| Formula | Symmetry | Method | Remark | Result |
|---|---|---|---|---|
| rhombohedral ordered Ba0.5Sr0.5Cu2Ga | R-3m | r²SCAN+rVV10 | - | total magnetic moment per atom 0.00 Bohr magnetons per atom |
| trigonal Li2ZnSe2 (lithium zinc selenide) | P3m1 | r²SCAN+rVV10 | - | density 4.20 g/cm3; crystal binding energy relative to isolated atoms 3.21 eV atom⁻¹ |
| AuCu3-type ThSn3 | - | r²SCAN | - | ω_log 8.1 meV; intrinsic London penetration depth calculated with r²SCAN 36 nm; ξ_clean (r²SCAN) 225 nm; Fermi-surface variation of the superconducting energy gap Δ calculated with r2SCAN 34 %; λ⟨ω²⟩ (r2SCAN) 74 meV² |
| orthorhombic LiSrBr3 (lithium strontium bromide) | Cmcm | r²SCAN | without LO-TO splitting | ω_max(Γ) 318 cm^-1 |